DFT results

- ZnSnN2 (space group P3m1): HSE atomic volume 12.1 Å3/atom
- HgCdBe2Te4 (space group I-42m): r²SCAN atomic volume 28.5 Å3/atom
- MgMoSeO6 (space group P21212): r²SCAN+rVV10 atomic volume 12.3 Å3/atom
- Ti6Al2O (space group P-3m1): r²SCAN atomic volume 15.0 Å3/atom
- In8As2Se9 (space group P3): r²SCAN+rVV10 atomic volume 31.7 Å3/atom
- AgZnAuSiTe4 (space group I-4): r²SCAN+rVV10 atomic volume 29.0 Å3/atom
- TaNbWMo (space group F-43m): r²SCAN atomic volume 16.7 Å3/atom
- Sc2Tc3Ni (space group P63/mmc): r²SCAN atomic volume 16.0 Å3/atom
- NaB12 (space group I-42m): r²SCAN atomic volume 7.9 Å3/atom
- ThPtSn (space group F-43m): r²SCAN atomic volume 26.2 Å3/atom
- MgCdSi2P4 (space group Pc): HSEsol atomic volume 20.7 Å3/atom
- Mn4Co4GeSi3 (space group Pm): r²SCAN atomic volume 12.2 Å3/atom